Computed values

We ran r2SCAN+rVV10 on the (1 0 0) surface of AgPPtS2 (P21/c) and found that its ionization energy is 5.66 eV.
We ran r2SCAN+U on the (1 0 -1) surface of Fe2O9S2 (C2/m) and found that its ionization energy is 7.68 eV.
When the (1 0 0) surface of Mn2O12S3Tl2 (P213) is calculated with r2SCAN+U, the ionization energy is 6.34 eV.
We ran r2SCAN+U on the (0 0 1) surface of Cu2NiO3 (Pmmn) and found that its ionization energy is 4.28 eV.